Calculated properties

[PBE+D3(BJ)] VSnS4 (P-3m1), +0.5% uniaxial strain along [1-100]: mean transverse strain = -0.155 %
[PET-MAD-S 1.6+D3(BJ) (machine-learned potential)] As4S4TeSe (Imm2, orthorhombic), +1.5% uniaxial strain along [100]: volume = 28.4 Å³ per atom
[PBE+D3(BJ)] WMoN2Br2 (P-6m2): lattice constant a = 3.033 Å, lattice constant c = 10.91 Å, density = 8.934 g/cm³, mean distance to the nearest neighbour = 2.356 Å, shortest distance from N to its first shell of neighbours = 2.082 Å, longest distance from N to its first shell of neighbours = 2.252 Å
[PBE] Ti2AlC MAX phase: density = 4.003 g/cm³, mean distance to the nearest neighbour = 2.304 Å, lattice constant a = 3.066 Å, lattice constant c = 13.73 Å, mean distance from the Ti site to its 3 nearest neighbours = 2.108 Å [experimental value: density = 4.11 g/cm³ (theoretical density from lattice parameters), a = 3.04, c = 13.6 Å (MAX phase)]
[EAM (force field)] FeCoPd2 (Cmmm, orthorhombic): volume = 13.2 Å³ per atom
[AM05] tetragonal BaTiO3, on the lattice of PbTiO3 (remark: doubtful: it relaxed to a cell whose proportions differ from the given one's by over 8%): mean electron effective mass = 0.67 electron masses [experimental value: BaTiO3 (P4mm): electron mass = 6.5 m_e (n-type)]
[PET-OMat-S (machine-learned potential)] CoCuSnBi (P3m1, trigonal): lowest optical phonon at the zone centre (negative if imaginary) = 106.2 cm⁻¹
[r²SCAN] RbCuTiN2 (P-4m2, tetragonal): mean electron effective mass = 0.44 electron masses
[r²SCAN] In2GaP3 (Imm2, orthorhombic), +2.25% shear strain between [010] and [001] (remark: without LO-TO splitting): highest zone-center phonon frequency = 366 cm⁻¹
[LDA] Cs2SnGeBr6 (P4/m, tetragonal), +2.4% biaxial strain in the (100) plane: hole mass (harmonic mean over directions) = 0.051 m_e
[PW91] Na3AuO (Pm-3m, cubic): computed smallest direct gap = 1.035 eV
[r²SCAN] Ti3Ta3Al2C4 (P-3m1, trigonal): formation energy = -0.85 eV per atom
[WC] CsInO2 (P63/mmc, hexagonal), at 8 GPa: hole mass (harmonic mean over directions) = 0.911 m_e
[MACE-MPA-0 (machine-learned potential)] NaBa4Bi3O (I4/mcm, tetragonal), +2% uniaxial strain along [001]: energy relative to the unstrained cell = 1.671 meV/atom, uniaxial stress, positive in tension = 0.756 GPa
[PBEsol] Ni2InSb (Pmn21, orthorhombic), -3% uniaxial strain along [010]: longest distance from Sb to its first shell of neighbours = 2.596 Å, mean transverse strain = 2.007 %
[SevenNet-l3i5 (machine-learned potential)] Ge8S3Se2Te3 (C2/m, monoclinic), at 4.5 GPa: volume = 21.5 Å³ per atom